In2PSb (space group P3m1); SevenNet-l3i5 (machine-learned potential); lowest ω_opt(Γ) (< 0 if imaginary): 47.53 cm⁻¹